Cs2SnBr3Cl3 (Fmm2) by rev-vdW-DF2 (remark: doubtful: it includes the strain energy of another functional's geometry) → energy relative to the composition-weighted average of Cs₂SnCl₆ and Cs₂SnBr₆ in their Fm-3m forms 4.933 meV per atom